Simulation summary

Within optB88-vdW//rev-vdW-DF2, the surface reaction HI_ad → H_ad + I_ad on Ru(0001) in the presence of 6.9 preadsorbed Cl per nm² (1.02 nm² surface supercell) (remark: not checked against measurements) is found to have a surface reaction energy ΔE, each adsorbate in its own cell of -1.14 eV.
Within optB88-vdW//rev-vdW-DF2, the reaction HfCp(NH)* → Hf(NH)* + (Cp)* on Hf/N-terminated HfN(100) (remark: this method puts whole depositions too far uphill) is found to have a surface reaction energy ΔE, each adsorbate in its own cell of 0.95 eV.
NH3* + F* -> NH2* + HF* on Mo/Si-terminated tetragonal MoSi2 (110) was studied in rev-vdW-DF2 (remark: not checked against measurements), where its surface reaction energy ΔE, each adsorbate in its own cell equals 1.01 eV.
the reaction CH3OH* → CH3* + OH* on Rh(211) precovered with 1.7 hfac per nm² (1.78 nm² cell, hfac: hexafluoroacetylacetonate) was studied in optB88-vdW//rev-vdW-DF2 (remark: not checked against measurements; the layer has a lower arrangement that the search missed; the search may have missed a lower arrangement of the layer), where its surface reaction energy ΔE, each adsorbate in its own cell equals -0.50 eV.
the Langmuir–Hinshelwood step ZrCpCl3* + Al(CH3)2Cl* → ZrCpCl2* + Al(CH3)2Cl2* on D0_23-type ZrAl3(110) with Al termination was studied in r2SCAN+rVV10//rev-vdW-DF2 (remark: this method puts whole depositions too far uphill), where its surface reaction energy ΔE, each adsorbate in its own cell equals -0.04 eV.
Within rev-vdW-DF2//r2SCAN+rVV10, the reaction SiH3* → SiH2* + H* (decomposition of an adsorbed fragment; the group's H moves to a surface In atom that is two bonds from its site, and its Si atom bonds to a surface As atom that is bonded to its site) at two bonded surface atoms (In-SiH3 and As-H) on otherwise bare InAs(110) (surface cell area 1.57 nm²) (remark: not checked against measurements) is found to have an energy of reaction of 0.94 eV and a best-site reaction energy to the product, among the sites sampled of 0.69 eV.
The reaction Al-O + HCl → Al-Cl + H-O of one molecule with one Al-O bond in vitreous HfAl2O5 (for one representative 1.85 Å Al–O bond, attacked Al coordinated by 4 O, leaving O by 3 Al, at 119° and 121° to the breaking bond) was studied in r2SCAN+rVV10 (remark: this method missed its lab check on reaction energies; a learned potential made the glass; other bonds change too; the search is unsure in glasses with a metal; the molecule falls apart with no barrier; includes a lasting rearrangement of the glass), where its reaction energy relative to the gas-phase molecule and the pristine glass (negative = exothermic) equals 1.72 eV.
Within optB88-vdW//rev-vdW-DF2, the ScSi(010) surface reaction cyclo[CH(SiI2)CHCHCHCH](ad) → cyclo[CH(SiI)CHCHCHCH](ad) + I(ad) (Sc/Si-terminated, axis convention c < a < b) (remark: not checked against measurements) is found to have a surface reaction energy ΔE, each adsorbate in its own cell of -0.57 eV.